r2SCAN molecular dynamics predicts that a recoiling O atom in SiO₂ (α-quartz structure, PKA coordinated by 2 Si, 180-atom supercell, T = 0 K, recoil directed away from a bonded neighbor ~3° off that bond axis, 43° from the direction to a bonded atom and 109° from the c axis, impact parameter 1.1 Å to the Si atom 1.2 Å ahead, single trajectory at a PKA energy of 18.8 eV) has a PKA displacement at t = 2.99 fs of 0.43 Å, a PKA displacement at t = 3.74 fs of 0.53 Å, a PKA displacement at t = 6.16 fs of 0.80 Å, a PKA displacement at t = 9.03 fs of 1.07 Å, a PKA displacement at t = 12.18 fs of 1.34 Å and a PKA displacement at t = 19.38 fs of 1.84 Å. r2SCAN molecular dynamics gives a recoiling O atom in HfO₂ (monoclinic baddeleyite, a < b < c, β = 99°, PKA coordinated by 4 Hf, 192-atom supercell at 0 K, recoil direction about 3° from [010] and 48° from the direction to a bonded neighbor, impact parameter 0.4 Å to the O atom 2.7 Å ahead, single trajectory at a PKA energy of 24.8 eV) (remark: may be off, as a trajectory didn't conserve energy well) a PKA displacement at t = 313.19 fs of 0.08 Å, a PKA displacement at t = 470.68 fs of 0.16 Å and a PKA displacement at t = 703.18 fs of 0.19 Å. r2SCAN molecular dynamics predicts that a recoiling C atom in SiC (F-43m) (bonded to 4 Si, 184-atom cell at 0 K, kicked along [0.17 -1 0.01], 48° from pointing at a bonded neighbour, on a line that passes 0.7 Å from the C atom 4.3 Å ahead, one trajectory after a recoil of 20.6 eV) has a PKA displacement at t = 2.51 fs of 0.45 Å, a PKA displacement at t = 3.17 fs of 0.56 Å, a PKA displacement at t = 5.3 fs of 0.89 Å, a PKA displacement at t = 7.76 fs of 1.21 Å, a PKA displacement at t = 10.54 fs of 1.54 Å and a PKA displacement at t = 16.77 fs of 2.19 Å. r2SCAN molecular dynamics gives a recoiling N atom in hexagonal AlN (P6₃mc) (wurtzite phase, primary knock-on atom with 4 Al nearest neighbors, 192-atom simulation cell, T = 0 K, initial velocity toward one of them ~3° off the bond, 3° from the vector to a nearest neighbor and 71° from the c-axis, aimed 0.1 Å wide of the Al atom 1.9 Å ahead, one 39.1 eV recoil event) a PKA displacement at t = 293.92 fs of 0.13 Å. r2SCAN molecular dynamics gives a recoiling O atom in Al₂O₃ (α-Al2O3 structure type, 4 coordinating Al atoms, supercell of 190 atoms at 0 K, launched along [1 -0.64 -0.36 -0.5] with 32.6 eV of kinetic energy, 54° from the vector to a coordinating atom, O atom 2.6 Å ahead lying 0.7 Å off the recoil line, individual trajectory) a PKA displacement at t = 27.57 fs of 3.52 Å, a PKA displacement at t = 42.26 fs of 3.82 Å, a PKA displacement at t = 63.42 fs of 3.47 Å, a PKA displacement at t = 94.04 fs of 2.51 Å, a PKA displacement at t = 139.54 fs of 2.55 Å and a PKA displacement at t = 210.79 fs of 2.71 Å. r2SCAN molecular dynamics gives a recoiling Ge atom in cubic Ge (Fd3̄m) (single 27.1 eV recoil along [0.69 1 -0.38] in a 144-atom cell at 0 K, 4-fold Ge coordination, launched 54° from the vector to a bonded neighbour, initial line of flight passing 1.3 Å from the Ge atom 4.5 Å ahead) a PKA displacement at t = 59.95 fs of 4.02 Å, a PKA displacement at t = 88.25 fs of 5.34 Å, a PKA displacement at t = 133.49 fs of 5.80 Å, a PKA displacement at t = 200.87 fs of 5.59 Å, a PKA displacement at t = 299.93 fs of 5.74 Å and a PKA displacement at t = 443.25 fs of 6.56 Å. r2SCAN molecular dynamics gives a recoiling Si atom in cubic Si (Fd3̄m) (single 20.6 eV recoil along [-0.17 -0.23 1] in a 144-atom cell at 0 K, 4-fold Si coordination, launched 39° from the vector to a bonded neighbour, initial line of flight passing 1.5 Å from the Si atom 1.8 Å ahead) a PKA displacement at t = 3.81 fs of 0.45 Å, a PKA displacement at t = 4.79 fs of 0.56 Å, a PKA displacement at t = 7.89 fs of 0.89 Å, a PKA displacement at t = 11.34 fs of 1.22 Å, a PKA displacement at t = 16.41 fs of 1.65 Å and a PKA displacement at t = 24.32 fs of 2.30 Å. r2SCAN molecular dynamics predicts that a recoiling N atom in Si₃N₄ (one simulation in a 182-atom β-Si₃N₄ cell at 0 K, 56.3 eV transferred to an atom outside the threefold axes with 3 bonds to Si, momentum directed along [-0.03 -0.1 0.13 1], 60° from the direction of a bonded neighbour, Si atom at forward distance 3.4 Å and lateral offset 0.3 Å) has a PKA displacement at t = 293.67 fs of 3.21 Å. r2SCAN molecular dynamics gives a recoiling Si atom in SiGe (F-43m) (bonded to 4 Ge, 144-atom cell at 0 K, kicked along [-1 1 0.2], 43° from pointing at a bonded neighbour, on a line that passes 0.5 Å from the Si atom 3.9 Å ahead, one trajectory after a recoil of 11.9 eV) a PKA displacement at t = 3.75 fs of 0.34 Å, a PKA displacement at t = 5.03 fs of 0.45 Å, a PKA displacement at t = 7.69 fs of 0.67 Å, a PKA displacement at t = 12.07 fs of 1.00 Å, a PKA displacement at t = 16.92 fs of 1.32 Å and a PKA displacement at t = 25.26 fs of 1.83 Å. r2SCAN molecular dynamics predicts that a recoiling As atom in cubic GaAs (F4̄3m) (one 14.3 eV recoil event along [0.75 0.4 1] in a 144-atom cell at 0 K, 4-fold coordinated by Ga, launched 54° from the vector to a bonded neighbour, initial line of flight passing 1.3 Å from the As atom 3.8 Å ahead) has a PKA displacement at t = 679.82 fs of 4.19 Å. r2SCAN molecular dynamics gives a recoiling C atom in cubic C (Fd3̄m) (single 27.1 eV recoil along [-0.04 -0.73 1] in a 184-atom cell at 0 K, 4-fold C coordination, launched 35° from the vector to a bonded neighbour, initial line of flight passing 0.4 Å from the C atom 2.5 Å ahead) a PKA displacement at t = 24.36 fs of 1.67 Å, a PKA displacement at t = 36.13 fs of 1.60 Å, a PKA displacement at t = 55.35 fs of 1.33 Å, a PKA displacement at t = 81.18 fs of 0.51 Å, a PKA displacement at t = 122.09 fs of 0.89 Å and a PKA displacement at t = 180.07 fs of 0.78 Å. r2SCAN molecular dynamics predicts that a recoiling Mg atom in MgO (Fm-3m) (bonded to 6 O, 184-atom cell at 0 K, kicked along [0.39 -0.47 -1], 32° from pointing at a bonded neighbour, on a line that passes 1.1 Å from the O atom 1.8 Å ahead, one trajectory after a recoil of 61.6 eV) has a PKA displacement at t = 386.31 fs of 4.20 Å and a PKA displacement at t = 576.9 fs of 4.48 Å. r2SCAN molecular dynamics gives a recoiling O atom in Si₂N₂O (sinoite phase, lattice parameters c < b < a, knock-on atom bound to 2 Si, supercell of 200 atoms at 0 K, launched with 13.1 eV roughly 3° from [01̄0] and 100° from head-on toward a bonded neighbour, single run) a PKA displacement at t = 28.56 fs of 2.34 Å, a PKA displacement at t = 41.89 fs of 2.72 Å, a PKA displacement at t = 61.75 fs of 3.33 Å, a PKA displacement at t = 93.11 fs of 3.64 Å, a PKA displacement at t = 141.5 fs of 3.23 Å and a PKA displacement at t = 208.17 fs of 2.93 Å.